Crystal, Symmetry, Case, Functional, Remark, Result
O2 adsorbed on α-quartz SiO2(10-10) with 7.6 vicinal silanols per nm², -, "coverage 0.76 per nm², intact", rev-vdW-DF2//r2SCAN+rVV10, the same calculation in r2SCAN+rVV10 missed its lab check, "electronic adsorption energy ΔE_ads, exothermic negative -0.09 eV"
"hydroxylated hexagonal La2O3(0001), with 10.0 OH per nm²", -, "reaction O-H* + O-ZrCl3* → (O)2ZrCl2* + HCl (later ligand exchange; following O-H* + ZrCl4 → O-ZrCl3* + HCl; the grafted Zr is bonded to one O and two OH of the surface), 1.20 nm² cell", rev-vdW-DF2//r2SCAN+rVV10, r2SCAN+rVV10 missed its lab check on barriers; a lower path may exist; may be largely strain; other bonds change too, "forward reaction barrier, E_a,fwd 1.69 eV; reverse barrier relative to an intermediate state 0.80 eV"
"InN (hexagonal, P63mc) with 6.25% Te occupancy on the N site (2.0×10²¹ cm⁻³)", -, "neutral dopants on a regular lattice, r2SCAN cell of the dopant-free crystal, SOC off", HSE06 on r2SCAN geometries, not checked against measurements, electron–dopant scattering potential (rms matrix element × cell volume) for states 0.55 Å⁻¹ apart and 1.44 eV from the band edge 89 eV Å³
amorphous ternary oxide containing indium and zinc in a mole ratio of 1 to 1, -, metal atom (of those within 4 Å) whose 1s level changes most at an O vacancy (charge +2), LAK ΔSCF on r2SCAN geometries, "not checked against measurements; a learned potential made the glass; without the cell's charged background, about 0.2 eV higher per unit of positive charge; some sites include a lasting rearrangement of the glass", "site-averaged Zn 2p CLS (17 Zn sites, site BE minus mean Zn BE in the defect-free film) 0.59 eV; Zn 2p BE shift vs. the defect-free film's Zn mean (lowest of 17 Zn sites) -0.06 eV; highest Zn 2p core-level shift among 17 Zn sites, relative to the mean Zn 2p binding energy of the defect-free film 1.15 eV; mean Zn 2p binding energy of the 7 sites bound to 3 O minus that of all Zn atoms in the defect-free film 0.80 eV; mean Zn 2p binding energy of the 10 sites bound to 4 O minus that of all Zn atoms in the defect-free film 0.44 eV"
"SnSSe/ZrS₂ van der Waals bilayer in AbC BcA stacking, upper SnSSe layer with S facing ZrS₂, Se facing vacuum and Sn in between", -, "stacking listed bottom to top, anions in uppercase, layers strained to a common in-plane lattice constant", r2SCAN+rVV10, not checked against measurements, calculated energy gap 1.14 eV
diamond-cubic Ge, "Fd-3m, no. 227", "Bi–P defect pair (Bi_Ge–P_Ge), at the measured lattice, charge +1, spin 1/2, about Cs symmetry, nucleus: P with 3 Ge at 2.37 to 2.38 Å and 1 Bi at 2.76 Å, part of the defect and with the most spin", DD-PBE0 on HSE06 geometries, this charge is never the stable one, integrated spin magnetization in the atom's Voronoi volume 0.188 electrons
reaction Ru(tmm)(CO)3* → Ru(CO)3* + tmm* on Al-terminated RuAl(100) precovered with 3.1 CH3CH(CH2)CH3 per nm², -, "1.61 nm² cell, tmm: trimethylenemethane", optB88-vdW//rev-vdW-DF2, "the same calculation in rev-vdW-DF2 missed its lab check on clean surfaces' barriers; only an estimate, as no saddle converged; the clean surface's value is doubtful", "change in transition-state energy from the clean surface, with both energies relative to the gas 2.96 eV"
F interstitial in low-density amorphous InGaZnO₄ (5.53 g/cm³), -, site mean, r2SCAN meta-GGA, a learned potential made the glass; not checked against measurements; a lower hop is often missed; one hop doesn't show how mobile it is, "minimum single-hop activation energy for F migration, q = -1 1.14 eV"
MgZnSe2, P-4m2, "interstitial Fe, an ordered alloy", DD-RSH-CAM, a lower state may be missing; this method missed its lab check on levels, "zero-phonon energy for hole capture at a centre of charge +1 2.61 eV; structural relaxation energy after a defect of charge +1 captures a hole 0.96 eV; peak photon energy emitted if hole capture by the +1 charge state is radiative 1.65 eV; PL FWHM (300 K, hole capture, initial charge +1) 0.54 eV"
4H-SiC, P63mc, "O on C's site next to S on C's site, 4H polytype, charge +1, spin 1/2, on the hexagonal site of C and the hexagonal site of C, about C1 symmetry, nucleus: O with 3 Si at 1.77 to 1.87 Å, part of the defect, 1.81 Å from the atom with the most spin", HSE06 hybrid DFT, probably depends on the cell's size; sensitive to the k-mesh, p contribution to the site's PAW-sphere spin magnetisation 0.003 electrons
rutile SnO₂, "P4₂/mnm, no. 136", "N–Sb defect pair (N_O–Sb_Sn), charge +1, spin 1/2, about Cs symmetry, nucleus: O with 3 Sn at 2.06 to 2.08 Å, 2.94 Å from the atom with the most spin, mean of 2 alike", HSE06 hybrid DFT, -, smallest-magnitude principal value of the ¹⁷O hyperfine tensor 0.49 MHz; ¹⁷O HFC principal value A_ii (second largest in magnitude) 0.78 MHz; oxygen-17 hyperfine interaction tensor eigenvalue farthest from zero -6.61 MHz; core-polarization contribution to the ¹⁷O isotropic hyperfine coupling constant 1.62 MHz
reaction Zr(CH3CH(CH2)CH3)Br3* + H* → ZrBr3* + CH3CH(CH3)CH3* on Al-terminated D023-ZrAl3(110), -, -, RPBE//rev-vdW-DF2, this method puts whole depositions too far uphill, ΔE_rxn (species adsorbed separately) -0.42 eV
GaN(0001) with 75% OH and 25% H₂O on the top-layer Ga sites, -, "C atom (in C2H5Zn; bonded to 3 H and C) of the adsorbed product of the step O-H* + ZnEt2 → O-ZnEt* + C2H6, at a coverage of 0.95/nm²", HSE06 ΔSCF on r2SCAN+rVV10 geometries, "its lab check passed, but had no case like this; the slab has an unscreened polarization field; the surface is metastable, as it has a lower form; the slab's own field lowers the top's lines by roughly 0.2 eV against the substrate's; the product may have lower forms", binding energy E_b of the carbon 1s level with respect to the vacuum level of the surface without adsorbates (calibrated to one measured line) 289.09 eV
MoF₅ adsorbed on the Si-terminated Mo₃Si(110) surface precovered with 17.7 Si atoms/nm², -, periodic surface cell of 1.35 square nanometres, r2SCAN+rVV10//rev-vdW-DF2, the same calculation in rev-vdW-DF2 missed its lab check on clean surfaces; the surface itself rearranges; the search may have missed a lower arrangement of the layer, adsorbate binding energy (negative = attractive) -2.45 eV
sinoite (Si₂N₂O), -, "N on the O site (N_O), Cs geometry, charge q = +1", RPBE at r2SCAN's lattice, -, "interatomic distance d_N–Si from the defect N, averaged over 2 adjacent Si atoms 1.712 angstrom"
Au interstitial in a-TaB₂, -, "initially placed in the largest voids and relaxed, averaged over sites", PBEsol on r2SCAN geometries, not checked against measurements; a learned potential made the glass, solution energy with bulk gold as the reference state 1.76 eV
argutite (GeO₂), -, "Cr substitutional on Ge (Cr_Ge), charge +1, spin 1/2, about D2h symmetry, nucleus: Ge with 6 O at 1.86 to 1.90 Å, 2.89 Å from the atom with the most spin, mean of 2 alike", PBEsol on HSE06 geometries, -, ⁷³Ge quadrupolar coupling constant 13.4 MHz; integrated spin magnetization in the atom's Voronoi volume 0.014 electrons
Si₂H₆(ad) → 2 SiH₃(ad) on Mo(110) ((CH₃)₃CN precoverage: 1.7 nm⁻²), -, periodic surface cell of 1.75 square nanometres, harmonic transition-state theory on rev-vdW-DF2, "this method missed its lab check on clean surfaces' barriers; an adsorbed state may be short-lived; only a state on top of the layer, and a chemisorbed one may have been missed; it may split as it lands; the path may rise further; only an estimate, as no saddle converged; further bonds break past the saddle", log₁₀ of the forward rate constant k_f (s⁻¹) at 200 °C 6.1; log₁₀ of the forward rate constant k_f (s⁻¹) at 300 °C 6.9; log₁₀ of the forward rate constant k_f (s⁻¹) at 400 °C 7.4
dissociation of adsorbed SiH₂Cl₂ into adsorbed SiH₂Cl and Cl on the Si-terminated C54-TiSi₂(111) surface precovered with 10.3 CH₃/nm², -, periodic surface cell of 1.36 square nanometres, optB88-vdW//rev-vdW-DF2, "the same calculation in rev-vdW-DF2 missed its lab check on clean surfaces' barriers; the surface itself rearranges; the layer rearranges into a higher form than its reference, and a lower one may exist; an adsorbed state may be short-lived; the layer has a lower arrangement that the search missed; the layer rearranges into a lower form than its reference; may include a further rebuilding of the surface; the barrier may be too low, as DFT didn't follow the whole path", E_TS − E(separately adsorbed products) 1.34 eV
"Si dangling bond (backed by one Ge, one O and one Si) with added Cl near the interface of SiO2 on Si0.5Ge0.5(001) strained to Si", -, 0.7 angstroms inside the Si₀.₅Ge₀.₅ from interface 2, r2SCAN meta-GGA, "one site in one model; the site was built around H, so may be tight; a lower structure may be missing; not checked against measurements", "binding energy with respect to atomic Cl (positive = exothermic binding), q = 0 → 0 2.83 eV; binding energy with respect to free atomic chlorine (positive if favorable) for a Fermi level at the Si₀.₅Ge₀.₅ valence band edge 2.83 eV; E_bind(Cl) (isolated-atom reference, exothermic positive, E_F at midgap of Si₀.₅Ge₀.₅) 2.83 eV; E_b vs. free Cl atom (E_F = E_c of Si₀.₅Ge₀.₅, > 0 if bound) 2.83 eV"
wurtzite AlN, -, "Si–vacancy defect pair (Si_Al–V_N), total magnetic moment 0 μB for q = 0 and 1 μB for q = -1", r2SCAN meta-GGA, -, ΔQ (0/-1) 1.54 amu^½ Å; largest atomic displacement between the 0 and -1 charge states 0.15 angstrom
reaction Si2H6* + Cl* → SiH3SiH2* + HCl* on Ni-terminated δ-Ni2Si(100) (axes b < a < c) precovered with 5.7 Cl per nm², -, periodic surface cell of 1.05 square nanometres, r2SCAN+rVV10//rev-vdW-DF2, "the same calculation in rev-vdW-DF2 missed its lab check on clean surfaces' barriers; an adsorbed state may be short-lived; the layer rearranges into a higher form than its reference, and a lower one may exist; an adsorbate has partly split", E_TS − E(separately adsorbed products) 1.89 eV
In substituted at the Ta position in non-crystalline Ta₅₀Si₂₀N₃₀, -, mean of the per-site values, PBEsol on r2SCAN geometries, not checked against measurements; a learned potential made the glass; sites were chosen for an easy hop of the host's atom, impurity–vacancy binding energy with a neighboring V_Ta (positive values mean attraction) 0.52 eV
zinc-blende GaAs, F-43m, "Ga on As's site next to interstitial Li, charge 0, Cs but nearly C3v symmetry, local vibrational mode: the highest of 4, mainly a stretch of Ga-Li", r2SCAN meta-GGA, a nearby empty level may soften the modes too much, harmonic isotope shift for ⁷Li → ⁶Li substitution at the defect Li site 28.0 1/cm
CoSi₂, "Fm-3m, no. 225", "fluorite-type structure, at 2 GPa hydrostatic tension, shear on (001) along [110] with other stresses relaxed, stress and strain relative to the dilated state", r2SCAN meta-GGA, past the first instability in r2SCAN, minimum acoustic wave modulus ρv_min² (14% shear strain) -10.4 GPa
bixbyite Y₂O₃, -, "Si–Zr defect pair (Si_Y–Zr_Y), charge -1, C1 symmetry, atom: the defect's Si, with 2 O as neighbours", r2SCAN meta-GGA, -, O-Si-O angle 109 degrees
β-Ga₂O₃, -, "Br substitutional on O (Br_O), O site, CN = 3, incl. 2 Ga_oct, q = +1, N_def = 1×10^20 cm^-3, free-carrier scattering omitted", PBEsol (partly with r2SCAN force constants) + T-matrix and Boltzmann transport, the same calculation in r2SCAN missed its lab check on dopants that give free carriers; the defect's scattering is probably a little low, average inverse phonon lifetime due to defects at 1.5 THz 3.7 ns⁻¹; average inverse phonon lifetime due to defects at 2 THz 32 ns⁻¹; average inverse phonon lifetime due to defects at 3 THz 54 ns⁻¹; average inverse phonon lifetime due to defects at 4 THz 96 ns⁻¹; average inverse phonon lifetime due to defects at 6 THz 100 ns⁻¹
hydroxylated α-Al₂O₃(0001) with a bridging OH density of 15.3 nm⁻², -, "band of the bend of OH bonded to two Al (the 6th highest in wavenumber of 7 such; 3 modes per cell) at the reacting site before the step O-H* + (O)2MoF4* → (O)3MoF3* + HF (earlier: MoF6 binds at O-H and loses F as HF, then the grafted group loses F as HF to another O-H), slab model with a cell area of 1.4 nm²", r2SCAN+rVV10, "less sure, as it couples to atoms that were held", contrib. of named motion to band 48 %
"hydroxylated monoclinic HfO₂(-111), with 2.3 terminal OH and 2.3 bridging OH per nm²", -, "reaction O-BCl2* + H2O → O-BCl(OH)* + HCl (co-reactant's ligand exchange; following O-H* + BCl3 → O-BCl2* + HCl; the grafted B is bonded to two O of the surface), computational cell spanning 1.31 nm^2", r2SCAN+rVV10, this method missed its lab check on barriers; other bonds change too; the barrier may be largely the molecule's release from another site; the reference surface relaxed to a lower form, backward activation energy from the adsorbed product complex 0.65 eV
reaction Rh(acac)(cod)* + O* → Rh(CH3C(O)CHC(CH2)O)(cod)* + OH* on Rh(211) precovered with 7.9 O per nm², -, "1.78 nm² cell, acac: acetylacetonate, cod: 1,5-cyclooctadiene", rev-vdW-DF2, "this method missed its lab check on clean surfaces' barriers; the surface itself rearranges; the layer rearranges into a higher form than its reference, and a lower one may exist; the barrier may be too high, as the path starts above the reactants' lowest state", activation barrier from reactants adsorbed at infinite separation 1.82 eV
the reaction CH3CH2CHCH2* → CH3CHCHCH2* + H* on Ir(100), -, -, harmonic transition-state theory on optB88-vdW//rev-vdW-DF2, the same calculation in rev-vdW-DF2 missed its lab check on barriers, "log₁₀ of the forward rate constant k_f (s⁻¹) at 200 °C 9.3; log₁₀ of the forward rate constant k_f (s⁻¹) at 300 °C 9.8; log₁₀ of the forward rate constant k_f (s⁻¹) at 400 °C 10.2; log10 of the reverse rate constant in s⁻¹ at 300 °C, per site at unit coverages 4.3; log10 γ at 300 °C, γ = reaction probability per gas-surface collision 0.0"
polar Pca2₁ Hf₀.₅Zr₀.₅O₂ containing Mg on 3.12% of cation sites together with compensating O-site vacancies on 1.56% of O sites, -, "film constrained in plane to the (001) net of the polar phase, biaxially strained by +3%, own lowest-energy orientation, alloy modeled by one Zr₁₆Hf₁₅MgO₆₃ SQS", r2SCAN+rVV10, not checked against measurements, total energy relative to the ferroelectric orthorhombic (Pca2_1) film -24.5 meV per formula unit